Rb$_{4}$IrO$_{4}$ (space group I4/m), (100) facet, 12.2 Å slab / HSE (remark: not the ground state) / net magnetization: 0.33 Bohr magnetons per atom
Co$_{2}$Fe$_{3}$Ni$_{3}$ (space group P4mm) / HSE / net magnetization: 1.89 Bohr magnetons per atom
MgMn$_{2}$Cl$_{6}$ (space group C2/m), atomically thin sheet, 1-layer slab / LDA (remark: not the ground state) / net magnetization: 1.11 Bohr magnetons per atom
Nd$_{2}$Fe$_{2}$O$_{3}$Se$_{2}$ (space group I4/mmm) / PBEsol+SOC / net magnetization: 1.44 Bohr magnetons per atom
Mn$_{3}$Sn$_{2}$, film with its surfaces parallel to the (10-11) planes, approximately 9 Å thick / GGA-PBEsol (remark: not the ground state; doubtful) / net magnetization: 0.14 Bohr magnetons per atom
Li$_{3}$CeSb$_{2}$ (space group P-3m1), (10-10) facet, 7.9 Å slab / HISS / net magnetization: 0.17 Bohr magnetons per atom
Fe$_{2}$Ge (space group I4/mmm) / GGA-PBEsol / net magnetization: 1.46 Bohr magnetons per atom
V4Fe5Al (space group P4/mmm) / r²SCAN (remark: doubtful) / net magnetization: 0.26 Bohr magnetons per atom